Simulation summary

r2SCAN+U gives ScCrAsO₆ in #9 a mass density of 4.78 g cm⁻³ and an energy above the convex hull of competing phases of 62 meV per atom.
r2SCAN+rVV10 gives the (010) surface of KZnScTe3 in Cmcm an ionisation energy of 3.14 eV.
r2SCAN meta-GGA predicts that CaLaZn₁₀ in #47 has a net magnetization of 0.00 Bohr magnetons per atom.
derived from AMSET without the carriers' screening of phonons (r2SCAN's bands fitted to HSE06's, with spin-orbit coupling), and from the phonons' Boltzmann equation (r2SCAN+rVV10) predicts that Cd4BeIn2Te8 in I-4m2 (temperature: 300) has a maximum figure of merit zT under electron doping at 300 K based on the computed lattice thermal conductivity of 0.063.
r2SCAN meta-GGA predicts that In₈Sn in #139 has a V/N of 26.4 A^3/atom.
r2SCAN meta-GGA predicts that Zr₄BN₂ in #63 has an intrinsic London penetration depth from r²SCAN, with any correction for spin-orbit coupling of 80 nm, a clean-limit coherence length (r2SCAN, with any SOC correction) of 2359 nm, an electron–phonon coupling constant times mean square phonon energy (r2SCAN, including any spin–orbit correction) of 482 meV², an α²F-weighted log-average phonon energy from r2SCAN, including any correction for SOC of 27.7 meV and a thermodynamic critical field Hc at 0 K of 1 mT.
r2SCAN meta-GGA gives GdMg₂Cu in #63 a shear modulus G of 30 GPa and a Young's modulus of elasticity of 75 GPa.
HSE06 hybrid DFT predicts that cubic Cu₃N has a computed bandgap energy of 0.87 eV. When it is measured, the band gap is 1.75 eV.
PBEsol, with HSE06's band energies gives CdSiP₂ in #122 a hole momentum relaxation time of 87 fs, a hole mobility μh along the tetragonal, trigonal or hexagonal c axis of 470 cm²/(V s), a mobility of holes along the most favourable axis, computed using full matrix elements of 470 cm²/(V s), a magnitude of the Seebeck coefficient at a hole concentration of 10¹⁸ cm⁻³ in that model of 340 uV/K, a HSE06 valence-band density-of-states mass of 0.42 m₀ and a μe ⊥ c (tetragonal, trigonal or hexagonal) of 630 cm²/(V s).
PBEsol, for the best-conducting or the mean polarisation gives CaRhBi₂ in #129 (wavelength: 633, thickness: 10) (remark: above a zero of ε1 at 3.99 eV that is too damped to count) a lowest plasmon energy for the most conductive or the average polarisation of 13.49 eV.
r2SCAN+rVV10 gives Rb₂Zn₅As₄ in #63 a computed bandgap energy of 0.60 eV.
r2SCANh predicts that ordered Zr₀.₇₅Ti₀.₂₅SnO₃ in #6 has a ΔEf of -2.61 eV atom⁻¹.